Relaxed structures from a DFT study of interstitial N near the interface of amorphous Al2O3 on amorphous InGaZnO4

They can include metastable forms and reference structures, such as a clean host or a free molecule. Learned potentials proposed many of the starting structures, and made any amorphous part.

A periodic cell (Al52Ga20In20NO158Zn20, charge +3), relaxed in r2SCAN:
271
Lattice="11 0 0 0 11 0 0 0 25.6374" pbc="T T T"
O 7.563 9.502 0.22
O 0.268 9.931 0.236
Ga 8.293 3.77 0.31
In 2.571 3.953 0.513
O 5.678 7.197 0.644
Zn 6.967 0.282 0.692
Zn 3.553 0.54 0.676
In 9.401 9.104 1.033
Ga 5.684 5.313 1.071
O 8.96 5.341 1.101
In 3.562 7.518 1.089
O 5.852 3.251 1.171
In 10.94 6.155 1.165
O 1.382 7.735 1.152
O 3.832 5.387 1.358
O 9.086 2.666 1.594
Zn 10.985 2.91 1.636
O 3.32 9.849 1.647
O 0.421 0.986 1.744
O 3.107 2.193 1.666
Zn 1.442 9.662 1.835
O 0.93 4.485 2.182
O 5.81 0.297 2.369
O 8.762 10.642 2.424
O 9.62 7.572 2.524
Ga 5.742 2.134 2.554
O 6.372 5.575 2.866
Zn 8.429 5.845 2.941
Ga 10.335 0.332 3.054
O 4.269 7.714 3.104
Ga 2.822 2.013 3.452
Zn 8.813 2.905 3.473
O 0.367 9.757 3.491
In 4.234 9.899 3.533
O 0.99 6.715 3.739
O 7.113 2.138 3.814
O 4.565 2.714 3.897
Zn 4.936 4.72 3.925
Ga 1.311 4.877 3.975
Ga 10.698 8.015 3.958
In 7.328 10.931 4.073
O 9.361 4.555 4.245
Zn 2.81 7.138 4.22
O 2.913 0.406 4.32
In 5.995 7.329 4.29
O 1.625 3.024 4.359
O 10.077 1.487 4.467
O 5.986 9.398 4.505
O 3.183 5.222 4.604
O 7.914 6.901 4.937
Zn 1.533 10.183 5.039
O 2.896 8.829 5.132
Ga 5.747 2.457 5.44
O 8.723 10.059 5.407
O 6.151 4.274 5.525
Zn 0.102 2.943 5.608
O 10.64 8.172 5.774
O 6.596 0.927 5.918
O 0.829 4.888 5.925
In 8.252 5.002 5.913
O 5.099 6.827 6.186
In 9.723 0.535 6.412
In 2.775 4.058 6.384
In 8.623 8.238 6.492
O 4.178 2.396 6.599
Zn 0.26 6.539 6.677
O 0.752 10.738 6.741
Zn 2.792 0.903 6.949
In 3.802 8.241 6.908
O 9.735 2.612 7.02
O 1.529 2.474 7.123
Zn 5.664 5.322 7.321
O 9.373 6.324 7.309
O 4.159 10.357 7.281
O 1.677 7.667 7.605
In 6.331 10.811 7.595
O 7.032 8.824 7.723
O 7.433 4.454 7.791
Ga 0.719 9.269 7.871
O 8.399 0.416 8.087
O 3.987 4.544 8.129
In 8.072 2.554 8.446
Ga 4.38 2.634 8.522
O 6.064 1.833 8.631
In 0.228 2.971 8.696
O 10.077 9.051 8.735
Zn 8.668 5.537 8.949
O 4.178 8.245 9.009
O 3.306 1.095 9.068
Ga 3.84 10.153 9.165
O 1.922 9.71 9.326
O 5.928 5.989 9.46
In 6.284 8.068 9.485
O 10.881 1.134 9.623
O 9.458 3.824 9.596
Zn 2.061 7.618 9.576
O 5.671 10.289 9.859
In 9.307 10.863 9.902
Zn 1.601 0.497 10.021
O 1.665 3.791 9.955
Ga 4.362 5.202 10.064
O 8.211 7.048 10.192
O 4.508 3.324 10.349
Ga 9.87 7.908 10.281
O 0.323 6.842 10.361
Zn 6.103 1.414 10.536
O 8.068 1.506 10.552
O 2.99 6.355 10.676
Ga 2.87 2.908 11.143
Zn 6.981 5.779 11.354
O 9.553 9.39 11.396
In 1.096 5.191 11.47
O 2.215 1.291 11.648
In 9.142 2.903 11.597
O 3.512 9.252 11.707
Ga 4.065 7.351 11.945
Zn 5.211 10.225 11.875
O 5.113 5.78 11.966
O 5.913 8.31 12.131
O 5.289 1.09 12.207
O 10.889 3.549 12.311
O 7.985 4.5 12.298
O 2.729 4.113 12.495
O 10.345 0.693 12.839
Ga 10.383 9.806 13.029
Ga 1.079 1.365 13.061
O 0.811 8.603 13.11
Ga 2.545 9.396 13.26
Zn 4.281 4.648 13.419
O 0.613 5.664 13.495
O 9.261 7.096 13.464
O 3.044 7.359 13.506
Ga 5.994 1.832 13.699
O 7.867 2.116 13.73
O 5.832 3.648 13.934
Ga 6.246 8.578 13.88
Al 7.671 4.024 13.99
O 1.777 10.91 13.984
Al 0.047 4.069 14.082
Al 1.207 7.153 14.112
O 6.412 10.31 14.167
O 0.963 2.566 14.359
N 9.437 6.955 14.635
O 9.534 9.926 14.658
O 9.385 3.895 14.805
In 9.326 1.07 14.865
O 7.244 5.496 14.988
O 3.294 9.272 15.067
O 10.523 7.483 15.182
O 4.082 5.713 15.288
O 5.706 7.633 15.319
Al 3.625 7.52 15.41
O 5.372 1.446 15.453
O 1.938 6.831 15.687
Al 2.133 10.476 15.728
O 3.06 3.455 15.832
Al 6.255 10.966 15.803
Al 5.715 5.652 15.891
O 0.631 4.315 16.027
Al 1.409 2.555 16.099
Al 2.38 5.099 16.075
Al 8.282 6.372 16.133
Al 9.907 9.118 16.213
O 7.921 0.23 16.336
O 0.597 9.706 16.347
O 2.305 1.069 16.355
O 10.537 1.91 16.448
Al 4.56 2.756 16.433
O 8.331 8.178 16.388
Al 9.816 3.603 16.643
O 5.696 4.114 16.847
O 5.577 9.737 16.84
Al 6.626 8.289 16.994
O 8.059 2.757 17.219
O 8.878 5.11 17.175
O 6.713 6.441 17.306
O 3.932 7.658 17.314
O 2.794 10.176 17.647
Al 7.255 4.214 17.682
O 2.493 5.253 17.841
Al 7.924 1.139 17.854
Al 4.231 9.294 17.893
O 4.296 1.973 17.973
O 1.528 2.634 18.068
Al 1.054 9.625 18.076
Al 2.648 1.108 18.189
Al 2.721 6.889 18.393
O 10.164 9.139 18.401
O 10.295 3.531 18.487
O 1.369 7.985 18.569
O 6.478 0.532 18.655
Al 10.899 1.829 18.692
Al 1.157 4.34 18.67
O 6.8 8.505 18.747
O 0.918 0.241 18.814
O 9.361 0.836 18.799
O 0.104 5.771 18.835
Al 9.463 5.058 19.23
Al 7.223 6.783 19.201
O 7.467 4.766 19.335
O 8.957 6.854 19.318
Al 10.703 7.451 19.256
Al 5.119 1.521 19.508
Al 9.491 10.294 19.648
O 4.573 9.336 19.652
Al 6.391 9.972 19.845
O 3.342 0.888 19.912
O 3.451 6.754 19.986
O 5.936 6.39 20.347
O 1.859 4.282 20.364
O 0.462 1.933 20.458
O 6.008 2.811 20.458
O 8.015 10.191 20.524
Al 1.002 0.211 20.722
Al 6.131 4.626 20.826
Al 4.852 7.766 20.794
O 2.078 9.761 20.827
O 5.577 0.356 20.895
O 9.783 4.726 20.944
O 0.121 7.484 20.977
O 10.488 10.335 21.048
Al 3.765 10.465 20.985
Al 2.945 5.491 21.105
Al 1.294 3.023 21.502
O 6.229 8.783 21.46
O 4.372 4.571 21.644
Al 6.612 1.671 21.845
Al 0.061 5.805 21.836
Al 1.665 8.195 21.781
O 3.622 8.299 22.024
O 1.827 6.315 22.189
Al 7.605 9.635 22.163
O 8.274 2.363 22.259
O 7.19 4.878 22.304
Al 8.878 4.222 22.404
O 1.008 0.477 22.525
O 2.685 2.475 22.512
O 0.436 4.01 22.651
O 3.872 10.958 22.776
Al 4.137 3.379 22.94
Al 10.618 10.252 22.867
O 6.988 0.118 23.019
O 9.078 9.097 22.996
O 5.609 2.415 23.135
O 9.77 5.963 23.084
Al 2.468 0.871 23.319
O 0.774 8.873 23.274
O 5.023 6.465 23.554
Al 6.576 5.785 23.712
Al 4.141 7.933 23.654
Al 9.273 7.48 23.774
Al 5.353 10.852 23.766
Al 8.721 1.75 23.882
O 10.013 0.554 24.18
O 9.322 3.567 24.215
O 7.572 7.193 24.2
Al 0.108 3.957 24.349
O 5.356 9.144 24.259
O 4.057 3.493 24.703
O 2.826 8.065 24.786
O 2.147 0.54 24.975
Al 5.718 2.665 25.027
Al 1.041 8.408 25.017
O 6.688 4.63 25.094
O 7.507 1.976 25.182
O 1.001 5.174 25.225
O 10.27 7.674 25.231
Al 6.549 8.244 25.212
O 5.205 0.832 25.252
O 0.603 2.596 25.351
Al 0.444 0.762 25.504

A periodic cell (Al52Ga20In20NO158Zn20, charge +2, net moment 1 μB), relaxed in r2SCAN:
271
Lattice="11 0 0 0 11 0 0 0 25.6374" pbc="T T T"
O 7.583 9.474 0.24
Ga 8.311 3.737 0.32
O 0.289 9.913 0.26
In 2.592 3.941 0.519
Zn 6.972 0.249 0.681
Zn 3.57 0.522 0.697
O 5.715 7.18 0.672
In 9.425 9.083 1.048
Ga 5.717 5.296 1.067
O 9 5.304 1.105
In 3.593 7.498 1.092
O 5.874 3.22 1.184
In 10.969 6.137 1.176
O 1.408 7.714 1.161
O 3.866 5.366 1.367
O 9.108 2.629 1.593
Zn 0.005 2.892 1.646
O 3.364 9.812 1.634
O 3.131 2.186 1.664
O 0.456 0.973 1.76
Zn 1.489 9.644 1.837
O 0.964 4.459 2.189
O 5.848 0.263 2.368
O 8.817 10.606 2.448
O 9.67 7.543 2.533
Ga 5.796 2.095 2.561
O 6.434 5.544 2.85
Zn 8.489 5.811 2.948
Ga 10.39 0.299 3.074
O 4.335 7.688 3.091
Ga 2.861 1.992 3.445
Zn 8.859 2.865 3.476
O 0.428 9.736 3.494
In 4.3 9.87 3.512
O 1.069 6.706 3.728
O 7.17 2.086 3.812
O 4.612 2.679 3.9
Zn 4.994 4.686 3.887
Ga 1.367 4.867 3.966
Ga 10.763 7.991 3.955
In 7.395 10.897 4.094
O 9.453 4.509 4.222
Zn 2.896 7.112 4.237
In 6.089 7.309 4.246
O 2.967 0.372 4.262
O 1.688 3.007 4.38
O 10.141 1.472 4.473
O 6.053 9.367 4.485
O 3.25 5.189 4.571
O 7.995 6.868 4.932
Zn 1.618 10.156 5.028
O 2.982 8.81 5.12
Ga 5.782 2.42 5.441
O 8.804 10.049 5.426
O 6.247 4.222 5.462
Zn 0.14 2.965 5.61
O 10.728 8.179 5.761
O 6.611 0.887 5.913
O 0.905 4.901 5.904
In 8.378 4.972 5.908
O 5.141 6.799 6.104
In 2.826 4.031 6.344
In 9.812 0.533 6.419
In 8.719 8.214 6.529
O 4.235 2.404 6.634
Zn 0.382 6.567 6.671
O 0.887 10.773 6.731
In 3.939 8.261 6.89
Zn 2.805 0.908 7.011
O 9.766 2.64 7.003
O 1.571 2.511 7.15
Zn 5.738 5.273 7.135
O 9.508 6.257 7.247
O 4.176 10.368 7.265
O 1.798 7.696 7.597
O 7.037 8.776 7.647
In 6.391 10.783 7.598
O 7.45 4.489 7.769
Ga 0.877 9.311 7.875
O 4.079 4.617 8.04
O 8.46 0.432 8.055
In 8.102 2.567 8.451
Ga 4.457 2.62 8.565
O 10.197 9.098 8.609
O 6.134 1.856 8.676
In 0.279 3.025 8.717
Zn 8.722 5.525 8.915
O 4.271 8.229 8.995
O 3.372 1.107 9.071
Ga 3.943 10.155 9.164
O 2.035 9.73 9.387
In 6.425 8.108 9.538
O 0.001 1.148 9.572
O 9.481 3.807 9.584
Zn 2.217 7.629 9.567
O 5.994 6.023 9.733
O 5.755 10.327 9.719
Ga 4.345 5.252 9.828
O 8.387 7.165 9.818
In 9.423 10.879 9.832
O 1.683 3.896 9.985
Zn 1.713 0.542 10.064
Ga 9.996 7.931 10.159
O 4.476 3.434 10.32
O 0.478 6.913 10.351
Zn 6.214 1.135 10.543
O 8.159 1.439 10.545
O 3.122 6.346 10.708
Ga 2.885 3.028 11.195
O 9.803 9.429 11.269
In 1.123 5.284 11.543
Zn 6.951 5.776 11.47
In 9.188 2.857 11.596
O 2.261 1.388 11.688
O 6.648 8.713 11.749
O 3.744 9.211 11.941
Ga 4.032 7.318 12.071
O 7.954 4.381 12.228
O 5.408 1.067 12.251
O 10.911 3.569 12.31
O 2.762 4.23 12.545
O 5.345 6.183 12.492
O 8.162 7.158 12.455
Zn 5.366 10.165 12.482
N 7.491 8.201 12.732
O 10.324 0.742 12.827
Ga 10.417 9.841 12.966
Ga 1.086 1.355 13.074
O 0.668 8.509 13.329
Ga 2.487 9.207 13.374
Zn 4.283 4.831 13.503
O 0.53 5.678 13.528
O 2.995 7.333 13.58
Ga 5.982 1.914 13.74
O 7.878 2.209 13.841
O 5.807 3.718 13.905
Al 7.6 4.084 13.929
O 1.649 10.808 13.942
Al 0.065 4.071 14.078
O 6.22 10.223 14.289
O 0.967 2.575 14.356
Al 0.732 7.105 14.454
Ga 6.969 8.572 14.517
O 9.366 9.888 14.474
O 9.38 4.241 14.795
In 9.238 0.993 14.876
O 7.319 5.604 14.95
O 3.159 9.251 15.175
O 10.123 7.212 15.334
O 5.285 1.484 15.447
O 4.055 5.7 15.386
Al 3.572 7.498 15.418
O 5.619 7.617 15.442
Al 8.966 5.888 15.565
Al 1.95 10.419 15.743
O 1.86 6.798 15.764
O 3.007 3.427 15.882
Al 5.765 5.774 15.909
Al 9.755 8.887 15.89
Al 6.099 10.983 15.892
Al 1.352 2.553 16.112
O 0.594 4.297 16.064
Al 2.376 5.085 16.124
O 7.992 8.432 16.116
O 7.788 0.333 16.317
O 2.152 1.017 16.35
O 10.431 1.939 16.348
O 0.363 9.63 16.336
Al 4.545 2.807 16.458
Al 9.757 3.556 16.776
O 5.718 4.13 16.766
O 5.479 9.739 16.956
Al 6.485 8.181 17.09
O 8.909 5.159 17.169
O 8.034 2.854 17.265
O 3.85 7.648 17.363
O 6.589 6.367 17.491
Al 7.24 4.405 17.646
O 2.624 10.145 17.668
Al 7.878 1.207 17.854
O 2.459 5.217 17.892
Al 4.083 9.29 17.91
O 4.231 1.952 17.962
O 1.454 2.59 18.097
Al 0.855 9.575 18.093
Al 2.568 1.06 18.181
Al 2.653 6.87 18.42
O 10.264 3.501 18.561
O 1.303 7.959 18.602
O 10.123 9.093 18.639
O 6.449 0.57 18.67
Al 1.137 4.315 18.722
O 9.309 0.855 18.817
Al 10.866 1.812 18.826
O 6.825 8.504 18.8
O 0.824 0.208 18.87
O 0.086 5.736 18.95
Al 7.21 6.768 19.233
Al 9.433 5.037 19.321
O 7.482 4.727 19.377
O 8.934 6.809 19.447
Al 10.655 7.436 19.353
Al 5.071 1.518 19.505
O 4.532 9.322 19.661
Al 9.444 10.323 19.716
Al 6.36 9.975 19.837
O 3.292 0.857 19.905
O 3.425 6.735 20.002
O 1.886 4.233 20.394
O 5.928 6.372 20.398
O 0.456 1.911 20.54
O 5.967 2.793 20.482
O 7.958 10.247 20.57
Al 0.978 0.173 20.775
Al 6.137 4.607 20.832
Al 4.833 7.752 20.787
O 5.526 0.346 20.901
O 2.056 9.734 20.882
O 9.793 4.663 21.017
Al 3.744 10.45 20.992
Al 2.95 5.469 21.125
O 0.106 7.453 21.069
O 10.429 10.38 21.131
Al 1.328 2.997 21.548
O 6.198 8.777 21.479
O 4.377 4.561 21.678
Al 6.59 1.64 21.843
Al 1.663 8.159 21.821
Al 0.07 5.763 21.89
O 3.616 8.252 22.046
O 1.838 6.28 22.224
Al 7.583 9.612 22.178
O 8.258 2.326 22.274
O 7.185 4.845 22.329
Al 8.855 4.171 22.44
O 2.716 2.432 22.539
O 1.01 0.45 22.582
O 0.494 3.995 22.694
O 3.868 10.913 22.797
Al 10.604 10.232 22.917
O 6.976 0.097 23.038
Al 4.153 3.36 22.957
O 9.057 9.07 23.022
O 9.787 5.916 23.149
O 5.616 2.387 23.156
Al 2.48 0.837 23.349
O 0.767 8.852 23.311
O 5.025 6.43 23.629
Al 6.584 5.76 23.73
Al 4.153 7.904 23.667
Al 9.285 7.453 23.79
Al 5.348 10.819 23.777
Al 8.709 1.704 23.89
O 10.003 0.521 24.223
O 9.329 3.519 24.222
O 7.584 7.163 24.213
O 5.368 9.115 24.279
Al 0.11 3.943 24.371
O 4.078 3.477 24.721
O 2.84 8.049 24.798
O 2.162 0.523 25.008
Al 5.726 2.632 25.04
Al 1.056 8.389 25.038
O 6.715 4.606 25.112
O 7.51 1.943 25.197
O 1.019 5.155 25.244
Al 6.569 8.218 25.223
O 5.21 0.804 25.262
O 10.28 7.658 25.253
O 0.61 2.578 25.365
Al 0.457 0.746 25.525

A periodic cell (Al52Ga20In20NO158Zn20, charge +3), relaxed in r2SCAN:
271
Lattice="11 0 0 0 11 0 0 0 25.6374" pbc="T T T"
Ga 8.308 3.764 0.322
O 7.571 9.489 0.257
O 0.284 9.932 0.275
In 2.592 3.959 0.519
Zn 6.957 0.268 0.695
Zn 3.561 0.543 0.701
O 5.7 7.192 0.675
Ga 5.706 5.31 1.091
O 8.979 5.343 1.105
In 3.585 7.516 1.109
In 9.414 9.104 1.064
O 5.872 3.25 1.193
In 10.955 6.157 1.173
O 1.401 7.73 1.179
O 3.853 5.385 1.38
O 9.104 2.673 1.615
Zn 0.004 2.922 1.65
O 3.126 2.206 1.68
O 3.345 9.843 1.663
O 0.446 1 1.77
Zn 1.469 9.655 1.861
O 0.942 4.5 2.212
O 5.839 0.302 2.395
O 8.798 10.635 2.468
Ga 5.782 2.139 2.581
O 9.645 7.572 2.567
O 6.409 5.582 2.893
Zn 8.459 5.843 2.943
Ga 10.368 0.342 3.08
O 4.303 7.72 3.129
Ga 2.858 2.03 3.465
Zn 8.841 2.917 3.493
O 0.4 9.768 3.521
In 4.28 9.904 3.54
O 7.147 2.141 3.845
O 1.028 6.743 3.799
O 4.602 2.727 3.92
Zn 4.976 4.73 3.952
Ga 1.347 4.897 3.99
Ga 10.725 8.033 3.998
In 7.365 10.936 4.103
O 2.962 0.414 4.308
O 9.378 4.573 4.259
Zn 2.853 7.164 4.27
In 6.038 7.341 4.313
O 1.676 3.038 4.396
O 10.112 1.508 4.491
O 6.024 9.407 4.53
O 3.221 5.24 4.619
O 7.946 6.934 5.008
Zn 1.598 10.204 5.036
O 2.956 8.85 5.183
Ga 5.773 2.46 5.472
O 8.755 10.07 5.453
Zn 0.139 2.962 5.642
O 6.184 4.277 5.565
O 10.693 8.217 5.826
O 6.627 0.932 5.949
O 0.857 4.896 5.93
In 8.292 5.027 5.936
O 5.141 6.843 6.212
In 9.758 0.56 6.427
In 2.806 4.058 6.375
O 4.192 2.392 6.621
In 8.663 8.264 6.566
Zn 0.315 6.552 6.672
O 0.815 10.785 6.738
Zn 2.789 0.909 7.003
In 3.875 8.256 6.965
O 9.782 2.628 7.066
O 1.554 2.513 7.175
Zn 5.72 5.341 7.341
O 9.446 6.338 7.334
O 4.201 10.355 7.332
O 1.743 7.672 7.608
In 6.358 10.836 7.638
O 7.504 4.479 7.822
O 7.076 8.859 7.821
Ga 0.763 9.272 7.805
O 8.447 0.434 8.114
O 4.003 4.569 8.119
Ga 4.39 2.645 8.543
In 8.111 2.57 8.475
O 6.094 1.884 8.633
O 10.111 9.063 8.675
In 0.272 2.997 8.757
Zn 8.782 5.534 8.965
O 3.313 1.109 9.073
O 4.245 8.268 9.114
Ga 3.867 10.173 9.214
O 1.931 9.722 9.306
O 5.941 6.005 9.411
Zn 2.034 7.648 9.578
In 6.365 8.126 9.614
O 10.935 1.177 9.723
O 9.483 3.811 9.679
O 5.655 10.402 9.921
In 9.378 10.872 9.912
O 1.694 3.844 10.025
Ga 4.321 5.226 9.994
Zn 1.66 0.5 10.068
O 8.286 7.061 10.193
Ga 9.94 7.938 10.219
O 4.491 3.37 10.347
O 0.335 6.809 10.335
Zn 6.128 1.361 10.522
O 8.084 1.483 10.553
O 2.978 6.401 10.683
Zn 6.921 5.555 11.125
Ga 2.905 2.974 11.233
O 9.84 9.416 11.38
In 1.082 5.22 11.534
O 2.268 1.332 11.697
In 9.207 2.761 11.676
Ga 4.187 7.453 11.699
O 3.41 9.334 11.723
O 5.134 5.762 11.844
O 5.944 8.36 11.88
Zn 5.117 10.361 12.013
O 5.227 1.276 12.186
O 10.978 3.422 12.334
O 8.128 4.643 12.317
O 2.736 4.211 12.576
O 10.236 0.805 12.776
Ga 0.993 1.438 12.976
N 8.066 6.678 12.992
O 9.061 7.149 13.053
Ga 10.629 9.893 13.057
O 0.799 8.322 13.305
Ga 2.491 9.202 13.324
Zn 4.316 4.848 13.425
O 0.321 5.62 13.478
O 7.841 2.183 13.594
O 3.929 7.614 13.553
Ga 5.946 2.032 13.651
Ga 5.707 8.408 13.773
O 1.394 10.719 13.85
O 5.932 3.856 13.94
Al 7.761 4.069 14.014
O 5.986 10.171 14.024
Al 0.06 3.983 14.128
O 1.024 2.509 14.375
Al 0.585 6.993 14.482
O 9.507 9.923 14.505
In 9.264 1.077 14.831
O 9.394 3.755 14.816
O 7.523 5.67 14.956
O 3.072 9.228 15.126
O 5.341 1.498 15.345
O 4.152 5.682 15.34
Al 3.624 7.482 15.437
O 5.751 7.59 15.409
O 1.977 6.705 15.465
O 10.159 7.217 15.482
Al 6.096 10.917 15.642
Al 1.905 10.411 15.723
O 3.084 3.4 15.841
Al 5.853 5.717 15.863
Al 9.832 8.959 15.938
O 0.653 4.283 15.985
Al 1.421 2.514 16.111
Al 2.439 5.036 16.053
O 7.761 0.286 16.168
Al 8.623 6.513 16.18
O 2.254 0.987 16.295
O 10.524 1.863 16.43
Al 4.608 2.769 16.432
O 8.251 8.292 16.414
O 0.422 9.641 16.392
Al 9.793 3.534 16.678
O 5.793 4.114 16.751
O 5.497 9.744 16.811
Al 6.587 8.283 16.986
O 8.069 2.745 17.223
O 8.924 5.084 17.168
O 6.77 6.403 17.348
O 3.869 7.644 17.307
Al 7.303 4.253 17.668
O 2.691 10.132 17.67
Al 7.878 1.087 17.773
O 2.465 5.235 17.814
O 4.302 1.929 17.932
Al 4.161 9.291 17.887
O 1.529 2.588 18.044
Al 0.938 9.567 18.139
Al 2.626 1.038 18.165
Al 2.71 6.851 18.419
O 10.308 3.492 18.498
O 1.355 7.92 18.562
O 6.471 0.496 18.652
O 9.321 0.783 18.743
Al 10.878 1.78 18.701
Al 1.164 4.298 18.692
O 6.756 8.493 18.748
O 10.212 9.091 18.683
O 0.883 0.221 18.839
O 0.118 5.724 18.931
Al 7.218 6.773 19.182
Al 9.467 5.016 19.276
O 8.953 6.804 19.323
Al 10.695 7.425 19.331
O 7.489 4.71 19.353
Al 5.115 1.491 19.494
O 4.541 9.314 19.65
Al 9.464 10.304 19.717
Al 6.37 9.953 19.844
O 3.341 0.858 19.884
O 3.463 6.713 19.992
O 5.947 6.363 20.345
O 1.91 4.231 20.365
O 0.459 1.931 20.464
O 5.992 2.783 20.466
O 7.977 10.19 20.556
Al 0.974 0.206 20.755
Al 6.148 4.602 20.825
Al 4.852 7.741 20.789
O 5.556 0.333 20.898
O 2.046 9.75 20.855
O 9.784 4.691 20.991
Al 3.747 10.445 20.984
Al 2.959 5.461 21.124
O 0.108 7.46 21.051
O 10.431 10.416 21.135
Al 1.316 2.995 21.516
O 6.213 8.757 21.474
O 4.395 4.563 21.668
Al 6.604 1.641 21.847
Al 1.658 8.178 21.817
Al 0.07 5.775 21.877
O 3.615 8.273 22.029
O 1.842 6.287 22.204
Al 7.59 9.608 22.183
O 8.266 2.339 22.279
O 7.189 4.86 22.321
Al 8.863 4.188 22.43
O 2.713 2.454 22.523
O 1.014 0.491 22.559
O 0.479 3.996 22.67
O 3.87 10.93 22.787
Al 10.611 10.261 22.916
O 6.98 0.098 23.034
Al 4.157 3.365 22.952
O 9.069 9.083 23.027
O 9.79 5.935 23.138
O 5.618 2.389 23.153
Al 2.483 0.86 23.341
O 0.777 8.878 23.309
O 5.028 6.456 23.594
Al 6.581 5.775 23.725
Al 4.147 7.926 23.662
Al 9.285 7.466 23.798
Al 5.349 10.84 23.779
Al 8.719 1.73 23.9
O 10.015 0.544 24.225
O 9.333 3.542 24.227
O 7.582 7.178 24.219
O 5.365 9.133 24.278
Al 0.118 3.954 24.36
O 4.077 3.488 24.717
O 2.838 8.063 24.806
O 2.16 0.538 25
Al 5.73 2.656 25.043
Al 1.056 8.412 25.045
O 6.704 4.62 25.11
O 7.514 1.964 25.205
O 1.015 5.168 25.244
Al 6.562 8.233 25.229
O 5.209 0.821 25.27
O 10.281 7.678 25.26
O 0.616 2.598 25.372
Al 0.459 0.764 25.532
